First-principles data

We ran PBE+U on Cs2KV2F9 (P6_3/mmc, No. 194) and found that its magnetic moment is 0.29 μB per atom.
We ran r2SCAN meta-GGA on RhCo7 (Fm-3m, No. 225) and found that its magnetic moment is 1.77 μB per atom.